DFT results

r2SCAN run on Sr3HgIn (Cmcm) finished: L* (CIELAB colour) = 81, a* value = 5, CIELAB yellow-blue coordinate b* = 4, C*ab = 6
r2SCAN run on MnP-type palladium monosilicide finished: L* (CIELAB colour) = 75, a* value = 0.00, CIELAB yellow-blue coordinate b* = -2, C*ab = 2
r2SCAN run on monoclinic La4Pt2Au5 (P2/m, #10) finished: L* (CIELAB colour) = 71, a* value = 3, CIELAB yellow-blue coordinate b* = 2, C*ab = 4
r2SCAN run on hexagonal scandium monoselenide (ScSe) (P6_3/mmc, #194) finished: L* (CIELAB colour) = 66, a* value = 8, CIELAB yellow-blue coordinate b* = 41, C*ab = 42
r2SCAN run on tetragonal Sc2PtCu2AuAl2 (P-4m2, #115) finished: L* (CIELAB colour) = 76, a* value = 6, CIELAB yellow-blue coordinate b* = 17, C*ab = 18
r2SCAN run on tetragonal CeBiNpN2 (I4mm, #107) finished: L* (CIELAB colour) = 69, a* value = 4, CIELAB yellow-blue coordinate b* = 7, C*ab = 8
r2SCAN run on Hf4PdAu (P4/mmm) finished: L* (CIELAB colour) = 79, a* value = 1, CIELAB yellow-blue coordinate b* = 4, C*ab = 4
r2SCAN run on rhombohedral Sc4RhZnGa2 (R-3m, #166) finished: L* (CIELAB colour) = 73, a* value = -1, CIELAB yellow-blue coordinate b* = 3, C*ab = 3
r2SCAN run on orthorhombic BaPd5Ga2 (Immm, #71) finished: L* (CIELAB colour) = 80, a* value = 2, CIELAB yellow-blue coordinate b* = -2, C*ab = 3
r2SCAN run on tetragonal TiCrAg (P4/nmm, #129) finished: L* (CIELAB colour) = 81, a* value = 0.00, CIELAB yellow-blue coordinate b* = 3, C*ab = 3
r2SCAN run on tetragonal Nb5Rh4Zn (P4/mmm, #123) finished: L* (CIELAB colour) = 83, a* value = -1, CIELAB yellow-blue coordinate b* = 2, C*ab = 2
r2SCAN run on YCoRuGa2 (I-4m2) finished: L* (CIELAB colour) = 77, a* value = -1, CIELAB yellow-blue coordinate b* = 9, C*ab = 9
r2SCAN run on hexagonal CrPdAs (P-62m, #189) finished: L* (CIELAB colour) = 76, a* value = -2, CIELAB yellow-blue coordinate b* = -1, C*ab = 2
r2SCAN run on tetragonal BaMg6Ge2 (P4/mmm, #123) finished: L* (CIELAB colour) = 85, a* value = 1, CIELAB yellow-blue coordinate b* = -2, C*ab = 2
r2SCAN run on orthorhombic SrCaPt2Zn (Imm2, #44) finished: L* (CIELAB colour) = 71, a* value = -2, CIELAB yellow-blue coordinate b* = 2, C*ab = 3
r2SCAN run on monoclinic AgSeS (P2/m, #10) finished: L* (CIELAB colour) = 62, a* value = 7, CIELAB yellow-blue coordinate b* = 29, C*ab = 30
r2SCAN run on orthorhombic PdPtB (Pmn2_1, #31) finished: L* (CIELAB colour) = 74, a* value = -2, CIELAB yellow-blue coordinate b* = 4, C*ab = 4
r2SCAN run on tetragonal ScNbPt6 (P4/mmm, #123) finished: L* (CIELAB colour) = 82, a* value = -1, CIELAB yellow-blue coordinate b* = 0.00, C*ab = 1
r2SCAN run on tetragonal Y4TiRh5 (P4/mmm, #123) finished: L* (CIELAB colour) = 71, a* value = 4, CIELAB yellow-blue coordinate b* = 3, C*ab = 5
r2SCAN run on hexagonal ScIr3B4 (P6_3/m, #176) finished: L* (CIELAB colour) = 77, a* value = -2, CIELAB yellow-blue coordinate b* = 3, C*ab = 4
r²SCAN+rVV10 run on tetragonal SrAgSb2 (P4/nmm, #129) finished: L* (CIELAB colour) = 73, a* value = 13, CIELAB yellow-blue coordinate b* = 32, C*ab = 35
r2SCAN run on orthorhombic Y3Os (Pnma, #62) finished: L* (CIELAB colour) = 77, a* value = 1, CIELAB yellow-blue coordinate b* = -1, C*ab = 1
r2SCAN run on hexagonal YVGe3 (P6_3/mmc, #194) finished: L* (CIELAB colour) = 80, a* value = 0.00, CIELAB yellow-blue coordinate b* = 0.00, C*ab = 0.00
r2SCAN run on rhombohedral Hf3Ru4Sb (R-3m, #166) finished: L* (CIELAB colour) = 76, a* value = 2, CIELAB yellow-blue coordinate b* = -1, C*ab = 3